Computed values

Formula; Symmetry; System; Method; Remark; Result
wurtzite AlN alloyed with In and La at 12.5% and 12.5% of the cation sites, respectively; -; stress-free, one quasi-random Al36In6La6N48 cell; DFT-HSE06; -; "static dielectric constant perpendicular to c at fixed strain 10.62; low-frequency dielectric constant for E ∥ c, clamped cell 12.83"
amorphous indium gallium zinc oxide with an atomic ratio of In:Ga:Zn = 1:1:4; -; O atom (bonded to 1 In, 1 Ga and 1 Zn at 1.88 to 2.12 Å), defect-free, quenched sample 4; r2SCAN with semicore states; "such values missed their lab check; a learned potential made the glass"; ¹⁷O QCC (C_Q) -3.96 MHz
gaseous MgO; -; name: magnesium monoxide; r2SCAN-D4//ωB97X-D3(BJ); "not checked against measurements; not a one-electron transition, so may not be a spectrum's first strong band"; VEA 1.76 eV
NH2/NH-terminated β-Si3N4(0001) (6.0 NH2 nm⁻², 6.0 NH nm⁻²); -; band of the antisymmetric N-H stretch of NH2 bonded to Si (one mode per cell) at the reacting site after the step N-H* + MoF6 → N-MoF5* + HF, 1.5 nm² cell; r2SCAN+rVV10; "not checked against measurements; the product may have lower forms"; infrared band strength per cell for out-of-plane polarisation 0.3 km/mol
dissociation of an isolated GeH(OH)2 molecule into Ge(OH)2 and H⁻ upon capture of a free electron; -; -; CCSD(T)//ωB97X-D3(BJ); not checked against measurements; thermochemical onset at 0 K 0.34 eV
rutile TiO2 with 2 Al for Ti and 1 O vacancy in 8 formula units; -; lowest arrangement found, (001) film at -1% biaxial strain, space group Cm; DFT-PBEsol; not checked against measurements; "lowest zone-center optical phonon frequency of the 23-atom cell without LO-TO splitting 91 cm⁻¹; frequency of the hardest optical Γ mode in the 23-atom cell with no LO-TO correction 856 cm⁻¹"
α-Al2O3; R-3c; N on O's site next to interstitial Cu, in its lowest form at each charge; DD-r2SCAN; not checked against measurements; "lowest eigenvalue of the elastic dipole tensor in charge state 0 (positive for lattice expansion) 16.6 eV; intermediate eigenvalue of the elastic dipole tensor in charge state 0 (positive for lattice expansion) 18.6 eV; highest principal component of the elastic dipole tensor, P_max (charge state 0, positive for expansion of the host) 27.0 eV"
alpha-cristobalite SiO2 (101) surface, single silanol coverage 4.9 /nm²; -; reaction O-H* + Hf(OiPr)4 → O-Hf(OiPr)3* + iPrOH (first ligand exchange), 1.63 nm² cell; r2SCAN+rVV10; -; new Hf-O bond length in the product 1.95 Å
amorphous indium gallium zinc oxide with an atomic ratio of In:Ga:Zn = 4:1:1; -; O atom (neighbours Ga at 1.89 Å (which has 4 O), Zn at 2.08 Å (4 O), In at 2.14 Å (6 O), In at 2.40 Å (6 O)), defect-free, quenched sample 3; r2SCAN ΔSCF; "not checked against measurements; a learned potential made the glass"; O 1s core-level binding energy shift relative to the O average in the defect-free film 0.86 eV
Ir(CH2CCH2)(CO)3* → Ir(CO)3* + CH2CCH2* on Si-terminated IrSi(011) (lattice parameters b < a < c); -; -; rev-vdW-DF2; this method missed its lab check; E_TS − E_IS, with the adsorbed reactant as initial state 0.67 eV
electron-induced dipolar dissociation of gaseous SiF2I into I⁻ and SiF2⁺; -; -; CCSD(T)//ωB97X-D3(BJ); not checked against measurements; thermochemical onset at 0 K 8.89 eV
zinc-blende BP; F-43m; Ni on B's site; DFT-HSE06; "less sure for a partly filled d or f shell; a charge may not be stable; this method missed its lab check"; "(-/2-) charge transition level above the VBM 1.84 eV; (-/2-) charge transition level below the CBM 0.12 eV"